We ran PET-MAD-S 1.6 (machine-learned potential) on rhombohedral Cd₆BeS₃Te₄ [R3m, No. 160] and found that its bulk modulus is 47 GPa.
We ran MACE-MPA-0 (machine-learned potential) on tetragonal AgCu₂GaTe₄ [I4̄2m, No. 121] and found that its bulk modulus is 43 GPa.
Experiment gives SiC (phase not stated) a bulk modulus of 213 GPa (ceramic). We ran DFT-LDA on trigonal silicon carbide [P3m1, No. 156] and found that its bulk modulus is 218 GPa.
We ran MACE-MPA-0+D3(BJ) (machine-learned potential) on tetragonal Cu₂Bi₂O₂SSe [P4mm, No. 99] and found that its bulk modulus is 92 GPa.
When trigonal ordered Cd₀.₂₅Zn₀.₇₅S₀.₆₂₅Te₀.₃₇₅ [P3m1, No. 156] is calculated with PET-MAD-S 1.6 (machine-learned potential), the bulk modulus is 57 GPa.
We ran r2SCAN meta-GGA on tetragonal ordered Cd₀.₄Hg₀.₆Te [I4̄m2, No. 119] and found that its bulk modulus is 40 GPa.
When orthorhombic PtAgCuAl [Pmmm, No. 47] is calculated with EAM (force field) (remark: doubtful: it relaxed to a cell whose proportions differ from the given one's by over 8%), the bulk modulus is 142 GPa.
We ran HSE06 hybrid DFT on Cs2KMoCl6 [Fm-3m] and found that its bulk modulus is 18 GPa.
When hexagonal Ba₂PtCoSb₂ [P6̄m2, No. 187] is calculated with MACE-MPA-0 (machine-learned potential), the bulk modulus is 48 GPa.
We ran SevenNet-0 (machine-learned potential) on orthorhombic La₂NiAs [Pnma, No. 62] and found that its bulk modulus is 58 GPa.
When monoclinic CaCd₂S₃ [C2/m, No. 12] is calculated with PET-OMat-S (machine-learned potential), the bulk modulus is 63 GPa.
We ran r2SCAN meta-GGA on trigonal CsHgTlCl₆ [P312, No. 149] and found that its bulk modulus is 15 GPa.
We ran SevenNet-l3i5 (machine-learned potential) on orthorhombic BaY₂Hg₄ [Immm, No. 71] and found that its bulk modulus is 41 GPa.
We ran PET-MAD-S 1.6 (machine-learned potential) on tetragonal ordered Hf₀.₅Ti₀.₅In₂Al₃ [I4̄2m, No. 121] and found that its bulk modulus is 79 GPa.
We ran r2SCAN meta-GGA on monoclinic Be₂Si₂P₃Bi [C2, No. 5] and found that its bulk modulus is 84 GPa.
When cubic SrNbSe₃ [Pm3̄m, No. 221] is calculated with BLYP, the bulk modulus is 61 GPa.
When tetragonal HfTaO₄ [P4̄2₁m, No. 113] is calculated with PET-OMat-S (machine-learned potential), the bulk modulus is 227 GPa.
When Cd3HgSe4 [Pmm2] is calculated with GGA-PBEsol, the bulk modulus is 52 GPa.
When Li2MgSn [F-43m] is calculated with GGA-PBEsol, the bulk modulus is 38 GPa.
We ran GGA-PBEsol on TaPd2Au [I4/mmm] (on the lattice of TaPd2Cu) and found that its bulk modulus is 343 GPa.
When cubic BaSiBr₆ [Fm3̄m, No. 225] is calculated with PET-MAD-S 1.6 (machine-learned potential), the bulk modulus is 22 GPa.
When tetragonal Cs₂WBr₄I₂ [I4/mmm, No. 139] is calculated with SevenNet-l3i5 (machine-learned potential), the bulk modulus is 8 GPa.
We ran PET-OMat-S (machine-learned potential) on hexagonal Co₄InNi [P6̄m2, No. 187] and found that its bulk modulus is 145 GPa.
We ran MACE-MPA-0 (machine-learned potential) on rhombohedral ordered In₀.₈Ga₀.₂P [R3̄m, No. 166] and found that its bulk modulus is 83 GPa.